Compound & Space group & System & Theory & Static dielectric constant ε_0 \\
\hline
BeHF & I212121 & -3% biaxial strain in the (100) plane & r2SCAN & 4 \\
orthorhombic cadmium metaborate & Cccm & - & r2SCAN+D3(BJ) & 10 \\
monoclinic BaHCl2 & P2/m & - & N12 & 9 \\
tetragonal Al6P5As & P-4m2 & - & PBEsol & 11 \\